Calculated properties

[r2SCAN] InB4N5 [Imm2], at 4.5 GPa (remark: without LO-TO splitting): highest phonon wavenumber at q = 0 (without LO–TO splitting) = 1146 cm-1
[MACE-MPA-0 (machine-learned potential)] YSrO4 [No. 8] (remark: without LO-TO splitting): highest phonon wavenumber at q = 0 (without LO–TO splitting) = 875 cm-1
[MACE-MPA-0 (machine-learned potential)] CaPdAl6 [P4/mmm] (remark: without LO-TO splitting): highest phonon wavenumber at q = 0 (without LO–TO splitting) = 364 cm-1
[optPBE-vdW] AlGa3As2Sb2 [No. 156], -1% equibiaxial strain in (11-20) (remark: without LO-TO splitting): highest phonon wavenumber at q = 0 (without LO–TO splitting) = 341 cm-1
[PBEsol] RuW4 [No. 139] (remark: without LO-TO splitting): highest phonon wavenumber at q = 0 (without LO–TO splitting) = 185 cm-1
[PET-OMAD-S (machine-learned potential)] Zn2AuY3 [No. 164] (remark: without LO-TO splitting): highest phonon wavenumber at q = 0 (without LO–TO splitting) = 158 cm-1
[PET-OMAD-S (machine-learned potential)] CuIrBa2 [No. 160], -1.5% equibiaxial strain in (0001) (remark: without LO-TO splitting): highest phonon wavenumber at q = 0 (without LO–TO splitting) = 213 cm-1
[PBEsol] AgTlGeCl6 [P312] (remark: without LO-TO splitting): highest phonon wavenumber at q = 0 (without LO–TO splitting) = 286 cm-1
[PBEsol] HfPd2 [Immm], on the lattice of TaPd2 (remark: without LO-TO splitting): highest phonon wavenumber at q = 0 (without LO–TO splitting) = 204 cm-1
[N12] molybdenum monoarsenide [No. 187], same cell size and shape as MoP (remark: without LO-TO splitting): highest phonon wavenumber at q = 0 (without LO–TO splitting) = 383 cm-1
[PBEsol] AlCuAg [No. 40] (remark: without LO-TO splitting): highest phonon wavenumber at q = 0 (without LO–TO splitting) = 310 cm-1
[PET-OMAD-S (machine-learned potential)] Mo2HfTaP4 [No. 25] (remark: without LO-TO splitting): highest phonon wavenumber at q = 0 (without LO–TO splitting) = 420 cm-1
[PBEsol] Sn2PbMgTe4 [No. 10], +1.5% equibiaxial strain in (001) (remark: without LO-TO splitting): highest phonon wavenumber at q = 0 (without LO–TO splitting) = 162 cm-1
[r2SCAN+rVV10] Mo4S3SeTe4 [No. 156], +1.6% equibiaxial strain in (0001) (remark: without LO-TO splitting): highest phonon wavenumber at q = 0 (without LO–TO splitting) = 421 cm-1
[PBEsol] CdZn3S3Se [P3m1] (remark: without LO-TO splitting): highest phonon wavenumber at q = 0 (without LO–TO splitting) = 336 cm-1
[PBEsol] InGaAsBi [I212121] (remark: without LO-TO splitting): highest phonon wavenumber at q = 0 (without LO–TO splitting) = 221 cm-1
[PBEsol] SrAg5 [P6/mmm], +3% biaxial strain in the (11-20) plane, other dimensions held (remark: without LO-TO splitting): highest phonon wavenumber at q = 0 (without LO–TO splitting) = 177 cm-1
[HSE06] SnZn2Cd3 [No. 123] (remark: without LO-TO splitting): highest phonon wavenumber at q = 0 (without LO–TO splitting) = 131 cm-1
[r2SCAN] PdHf8 [No. 139] (remark: without LO-TO splitting): highest phonon wavenumber at q = 0 (without LO–TO splitting) = 147 cm-1
[PBEsol] AgMgSe2O6 [No. 12] (remark: without LO-TO splitting): highest phonon wavenumber at q = 0 (without LO–TO splitting) = 896 cm-1
[PET-MAD-S 1.6 (machine-learned potential)] Sc4Ga2CN [P-3m1] (remark: without LO-TO splitting): highest phonon wavenumber at q = 0 (without LO–TO splitting) = 563 cm-1
[PET-OMat-S (machine-learned potential)] Mn4PdCo3 [No. 229], same cell size and shape as Co3NiMn4 (remark: without LO-TO splitting): highest phonon wavenumber at q = 0 (without LO–TO splitting) = 352 cm-1
[r2SCAN] Ag2InAlO2Se2 [P1] (remark: without LO-TO splitting): highest phonon wavenumber at q = 0 (without LO–TO splitting) = 770 cm-1
[r2SCAN] half-Heusler PtMgSb, +0.5% equibiaxial strain in (110) (remark: without LO-TO splitting): highest phonon wavenumber at q = 0 (without LO–TO splitting) = 239 cm-1